DFT results

Compound  System  Theory  Remark  Solute segregation energy at the fracture surface, lowest-energy site of both surfaces, relative to an interstitial site in bulk W (negative means attraction to the surface) [eV]
boron at the Σ13 (431)[-111] symmetric tilt boundary of body-centered cubic W  area per solute atom of 1.02 nm²  DFT-r2SCAN  not checked against measurements  -2.74